Calculated properties

compound & space group & functional & result \\
\hline
NbMn$_3$Rh$_4$ & P4/mmm & r2SCAN & Mn–Rh nearest-neighbor distance 2.66 Å; Nb–Rh nearest-neighbor distance 2.66 Å \\
WRh6Pt & C2/m & r2SCAN & B$_0$ 287 GPa \\
Sc$_3$IrGe$_3$ & Cmcm & r2SCAN & average interband dielectric loss factor ε″ over the 800–2500 nm band 27 \\
NbAgAu & P4/nmm & r2SCAN & C$_{11}$ 221 GPa; C$_{12}$ 105 GPa; C$_{13}$ 112 GPa; C$_{33}$ 203 GPa; C$_{44}$ 49.5 GPa; C$_{66}$ -0.1 GPa \\
ScAuGa$_5$ & P4/mmm & r2SCAN & formation energy per atom -0.30 eV per atom \\
Cs$_4$Au$_3$As & Pmm2 & r2SCAN & Bader partial charge averaged over Cs sites 0.74 e; Bader partial charge averaged over Au sites -0.71 e; Bader partial charge averaged over As sites -0.81 e \\
RbBiMn$_2$Cl$_8$ & P$\bar{1}$ & r2SCAN+U+rVV10 & mean atomic volume 28.3 Å³ per atom \\
SrCa$_3$Mg$_8$ & R3m & r2SCAN & unscreened free-carrier plasma energy ħω_p 4.64 eV; lowest-energy plasmon 9.87 eV; localised surface plasmon Q factor (−ε$_1$/ε$_2$) for 633 nm light 2.9; solar absorptivity of the opaque material 21 %; light transmittance τ$_v$ of a 10 nm layer 53 %; hyperbolic spectral bandwidth Δ(ħω) 0.00 eV \\
Fr$_2$TlBiCl$_6$ & P2$_1$/c & r2SCAN+rVV10 & avg. Bader vol. (Fr) 45.6 Å³; avg. Bader vol. (Tl) 29.9 Å³; avg. Bader vol. (Bi) 20.0 Å³; avg. Bader vol. (Cl) 35.9 Å³ \\
Sr2Co2O5 & Cm & r2SCAN+U & electron effective mass m$_n$* (density of states) 12 m0; effective conduction band density of states (300 K) 1.1e+21 cm^-3; gap to the next-higher conduction band in the same spin channel 0.00 eV; separation between E$_c$↑ and E$_c$↓ 0.03 eV; effective mass of a hole (m*$_h$) 3.1 m0; hole DOS mass m$_{dh}$ 2.7 m0 \\
LiMnV(PO$_4$)$_2$F$_2$ & P1 & r2SCAN+U & electron effective mass m$_n$* (density of states) 3.2 m0; effective conduction band density of states (300 K) 1.4e+20 cm^-3; gap to the next-higher conduction band in the same spin channel 0.17 eV; hole DOS mass m$_{dh}$ 19 m0; N$_V$ (300 K) 2.1e+21 cm^-3; E(VB) − E(VB−1) in the spin channel of the valence-band maximum 0.39 eV \\
NiSeCl & Pmmn & r2SCAN+rVV10 & C$_{11}$ 136 GPa; C$_{12}$ 24.1 GPa; C$_{13}$ 18.1 GPa; C$_{22}$ 107 GPa; C$_{23}$ 11.9 GPa; C$_{33}$ 38.2 GPa \\